Calculations on the (V_O–V_Si) defect complex in low quartz (SiO2) (charge -1, spin 1/2, about C1 symmetry, nucleus: O with 2 Si at 1.67 Å, part of the defect, 2.77 Å from the atom with the most spin) with r2SCAN on HSE06 geometries yield an eQV_zz/h at the ¹⁷O nucleus of -7.94 MHz and a spin-up minus spin-down electron count in the atom's Voronoi cell of -0.002 electrons.
With r2SCAN on HSE06 geometries, we obtain for the point defect V_Zr in baddeleyite (ZrO2) (charge -3, spin 1/2, about C1 symmetry, nucleus: O with 2 Zr at 1.92 to 1.96 Å, 2.86 Å from the atom with the most spin) (remark: this charge is never the stable one) an eQV_zz/h at the ¹⁷O nucleus of 1.36 MHz and a spin-up minus spin-down electron count in the atom's Voronoi cell of 0.016 electrons.
Calculations on interstitial F next to interstitial H in monoclinic HfO2 (P21/c) (charge +1, spin 1/2, about C1 symmetry, nucleus: O with 1 F at 2.12 Å, 3 Hf at 2.17 to 2.22 Å and 1 O at 2.23 Å, with the most spin) with r2SCAN on HSE06 geometries yield an eQV_zz/h at the ¹⁷O nucleus of -10.4 MHz and a spin-up minus spin-down electron count in the atom's Voronoi cell of 0.669 electrons.
Calculations on the point defect As_Al in corundum (Al2O3) (charge -1, spin 1/2, about C3 symmetry, nucleus: O with 4 Al at 1.87 to 1.99 Å, 2.9 Å from the atom with the most spin, mean of 3 alike) with r2SCAN on HSE06 geometries yield an eQV_zz/h at the ¹⁷O nucleus of 2.19 MHz and a spin-up minus spin-down electron count in the atom's Voronoi cell of 0.036 electrons.